Simulation summary

In3GaPAs3 in R3m, neutral As-on-Ga antisite, 32-atom cell, from the pure elements / DFT (PBEsol) / ΔE$_{f}$ 1.5 eV
ordered Ta$_{0.25}$Nb$_{0.75}$N in No. 25, Ta$_\text{Nb}$[0] (site 1 of 3), 32-atom cell, chemical potentials of the pure elements / DFT (r2SCAN) (remark: doubtful: it includes the strain energy of another functional's geometry) / ΔE$_{f}$ 0.1 eV
YNbO$_{4}$ (yttrium niobate) in No. 13, Li$_\text{i}$[0], 24-atom cell, chemical potentials of the pure elements / WC (remark: doubtful: it includes the strain energy of another functional's geometry) / ΔE$_{f}$ 0.7 eV
La$_{2}$O$_{2}$S (lanthanum oxysulfide) in No. 12, V$_\text{S}$[0], 30-atom supercell at +1.2% equibiaxial strain parallel to (10-10), pure elements as reservoirs / DFT (PBEsol) / ΔE$_{f}$ 4.9 eV
Al$_{2}$NP in No. 166, V$_\text{Al}$[0], 28-atom cell, chemical potentials of the pure elements / DFT (PBE) (remark: doubtful: it includes the strain energy of another functional's geometry) / ΔE$_{f}$ -1.5 eV
AgCuAl in No. 44, Al$_\text{Cu}$[0], 27-atom cell, chemical potentials of the pure elements / r2SCAN+D4 / ΔE$_{f}$ 0.5 eV
Ga₄TeSeS₂ in P3m1, neutral Te self-interstitial, 32-atom supercell, elemental reference states / PBE+D4 (remark: doubtful) / ΔE$_{f}$ 2.0 eV
rhombohedral perovskite potassium niobium oxide, V$_\text{Nb}$[0], 35-atom cell, chemical potentials of the pure elements / DFT (r2SCAN) (remark: doubtful: it includes the strain energy of another functional's geometry) / ΔE$_{f}$ 17.7 eV
L12 Ag3In in Pm-3m, neutral H interstitial, 32-atom cell, In-rich / PBEsol+D3(BJ) (remark: doubtful: it includes the strain energy of another functional's geometry) / ΔE$_{f}$ 0.6 eV
Sc3Al2N5 in R-3m, neutral N vacancy (site 1 of 3), 40-atom cell, from the pure elements / DFT (PBEsol) / ΔE$_{f}$ 3.4 eV
Nb2SSe3 in P3m1, neutral B interstitial, 24-atom cell, from the pure elements / r2SCAN+rVV10 (remark: doubtful: it includes the strain energy of another functional's geometry) / ΔE$_{f}$ 0.4 eV
Sn$_{2}$GeSe$_{6}$ in No. 12, V$_\text{Sn}$[0], 27-atom cell, chemical potentials of the pure elements / DFT (LDA) (remark: doubtful: it includes the strain energy of another functional's geometry) / ΔE$_{f}$ 1.9 eV
ordered Hf$_{0.125}$Ti$_{0.875}$Si in No. 6, V$_\text{Ti}$[0] (site 6 of 7), 32-atom cell, chemical potentials of the pure elements / DFT (r2SCAN) / ΔE$_{f}$ 3.5 eV
In$_{2}$CO in No. 160, O$_\text{i}$[0], 28-atom cell, chemical potentials of the pure elements / vdW-DF-cx (remark: doubtful: it includes the strain energy of another functional's geometry) / ΔE$_{f}$ -1.4 eV
LuScTa$_{2}$O$_{8}$ in No. 3, Sc$_\text{Ta}$[0] (site 2 of 2), 24-atom cell, chemical potentials of the pure elements / DFT (r2SCAN) (remark: doubtful: it includes the strain energy of another functional's geometry) / ΔE$_{f}$ 4.9 eV
LiNbO3-type lithium tantalate, V$_\text{Ta}$[0], 40-atom cell, chemical potentials of the pure elements / revPBE (remark: doubtful: it includes the strain energy of another functional's geometry) / ΔE$_{f}$ 17.6 eV
ZrTiS$_{2}$Se$_{2}$ in No. 164, V$_\text{Zr}$[0], 24-atom cell, chemical potentials of the pure elements / PBE+D3(BJ) / ΔE$_{f}$ 8.8 eV
MgCdZnO$_{3}$ in No. 8, Zn$_\text{i}$[0], 36-atom cell, chemical potentials of the pure elements / DFT (PBEsol) / ΔE$_{f}$ 2.4 eV
2H graphite (carbon), H$_\text{i}$[0], 36-atom cell, chemical potentials of the pure elements / rVV10 / ΔE$_{f}$ 1.5 eV
chalcopyrite AIS in No. 122, V$_\text{Ag}$[0], 32-atom cell, chemical potentials of the pure elements / DFT (r2SCAN) / ΔE$_{f}$ 1.3 eV
NaBiTi2O6 in R3, neutral Bi vacancy, 40-atom cell, from the pure elements / DFT (PBE) (remark: doubtful: it includes the strain energy of another functional's geometry) / ΔE$_{f}$ 5.0 eV
GaAl2PAs2 in P3m1, neutral Al-on-P antisite, 24-atom cell, from the pure elements / DFT (PBEsol) (remark: doubtful) / ΔE$_{f}$ 3.8 eV
HfTi$_{2}$NbN$_{4}$ in No. 2, V$_\text{N}$[0] (next to 2 Hf, 1 Nb and 3 Ti), 32-atom cell, chemical potentials of the pure elements / DFT (PBEsol) / ΔE$_{f}$ 2.8 eV
InGaN2 in R3m, neutral In vacancy, 28-atom cell, from the pure elements / SevenNet-l3i5 (machine-learned potential) / ΔE$_{f}$ 6.0 eV
cubic Laves phase HfZn$_{2}$, B$_\text{i}$[0], 24-atom simulation cell, Zn-rich chemical potentials / PET-OMAD-S (machine-learned potential) / ΔE$_{f}$ 1.3 eV
HfZrGe$_{2}$O$_{8}$ in No. 82, Zr$_\text{Ge}$[0] (site 2 of 2), 24-atom cell, chemical potentials of the pure elements / SevenNet-0 (machine-learned potential) / ΔE$_{f}$ -4.3 eV
Al$_{4}$PAs$_{2}$Sb in No. 6, As$_\text{i}$[0], 32-atom cell, chemical potentials of the pure elements / PET-OMat-S (machine-learned potential) / ΔE$_{f}$ 2.5 eV
Al$_{3}$AsP$_{2}$ in No. 156, Al$_\text{P}$[0] (site 1 of 2), 24-atom cell, chemical potentials of the pure elements / PET-OMat-S (machine-learned potential) / ΔE$_{f}$ 3.8 eV
calcite-type indium orthoborate in No. 167, V$_\text{B}$[0], 40-atom cell, chemical potentials of the pure elements / DFT (r2SCAN) / ΔE$_{f}$ 11.2 eV
Na$_{2}$Mn$_{2}$CS in No. 99, C$_\text{S}$[0], 24-atom cell, chemical potentials of the pure elements / DFT (PBEsol) / ΔE$_{f}$ 1.9 eV
Ba$_{3}$TaTi$_{2}$O$_{9}$ in No. 123, V$_\text{Ba}$[0] (site 1 of 2), 30-atom cell, chemical potentials of the pure elements / DFT (PBE) / ΔE$_{f}$ 3.7 eV
ZrWAlC in No. 187, N$_\text{i}$[0], 32-atom cell, chemical potentials of the pure elements / DFT (r2SCAN) (remark: doubtful: it includes the strain energy of another functional's geometry) / ΔE$_{f}$ -1.0 eV